Simulation summary

compound, theory, remark, result
a single Bi adatom on monolayer WS2, transition-state theory on rev-vdW-DF2, "the same calculation in r2SCAN+rVV10 missed its lab check on barriers; a closer site of lower spin may have been missed; the prefactor is assumed, and may be tenfold off; only a scale, as the barrier is under 3 kT", rate per path of hopping in the easiest direction (25 °C) 2.3e+12 s⁻¹; rate per path of hopping in the easiest direction (100 °C) 3.6e+12 s⁻¹; rate per path of hopping in the easiest direction (250 °C) 6.3e+12 s⁻¹; rate per path of hopping in the easiest direction (400 °C) 9.1e+12 s⁻¹
a single S adatom on bare InAs(110), transition-state theory on rev-vdW-DF2 with r2SCAN+rVV10's prefactor, the same calculation in r2SCAN+rVV10 missed its lab check on barriers, rate per path of hopping in the easiest direction (25 °C) 0.13 s⁻¹; rate per path of hopping in the easiest direction (100 °C) 75 s⁻¹; rate per path of hopping in the easiest direction (250 °C) 110000 s⁻¹; rate per path of hopping in the easiest direction (400 °C) 6.2e+06 s⁻¹
individual Hf atom on the (111) surface of Al, transition-state theory on PBEsol with r2SCAN+rVV10's prefactor, "the same calculation in r2SCAN+rVV10 missed its lab check on barriers; only a scale, as the barrier is under 3 kT", rate per path of hopping in the easiest direction (250 °C) 1.3e+11 s⁻¹; rate per path of hopping in the easiest direction (400 °C) 2.1e+11 s⁻¹
a single Au adatom on bare RuO2(110), transition-state theory on RPBE with rev-vdW-DF2's prefactor, the same calculation in r2SCAN+rVV10 missed its lab check on barriers; the search for paths was incomplete; the slab's magnetism may be an artefact, rate per path of hopping in the easiest direction (25 °C) 3.6e+06 s⁻¹; rate per path of hopping in the easiest direction (100 °C) 4.9e+07 s⁻¹; rate per path of hopping in the easiest direction (250 °C) 9.7e+08 s⁻¹; rate per path of hopping in the easiest direction (400 °C) 5e+09 s⁻¹